First-principles data

B2 Mg0.5Hg0.5 by r2SCAN, from the optical spectrum → Drude plasma frequency 9.79 eV
Mo2LaRbO8 (P4/nnc, No. 126) by r²SCAN → ω_max(Γ) without LO-TO splitting 937 cm-1, position of the strongest Raman peak between 120 and 400 cm⁻¹ 315 cm-1, Raman efficiency of the most intense line between 120 and 400 cm⁻¹ 146.0 10⁻⁹ per cm and steradian, total Raman scattering efficiency in the 120–400 cm⁻¹ range (excluding LO modes) 443.0 10⁻⁹ per cm and steradian, fraction of the full spectrum's integrated Raman intensity due to the strongest line from 120 to 400 cm⁻¹ 15 %